DFT results

bare Mo(110) against amorphous Si3N4 having 4.3 NH2 and 4.3 NH sites per nm², initial uptake of bis(ethylbenzene)molybdenum after the inhibitor 3-hexyne (100 Pa; a layer with a one-molecule gap in each cell wherever it stays), 10 Pa precursor partial pressure / transition-state theory on optB88-vdW//r²SCAN+rVV10 (no better than guessing on published processes) (remark: r2SCAN+rVV10 missed its lab check on sticking probabilities; first steps on ideal surfaces, not a film's selectivity; one patch of a glass that a learned potential made; the slab has a lower form; this approach missed its lab check on selectivity; uptake on Mo(110) is rough; uptake on Si3N4 is rough) / log10 of the uptake rate on Mo(110) over that on Si3N4 (150 °C): 12.7 / log10 of the uptake rate on Mo(110) over that on Si3N4 (250 °C): 10.4 / log10 of the uptake rate on Mo(110) over that on Si3N4 (350 °C): 8.9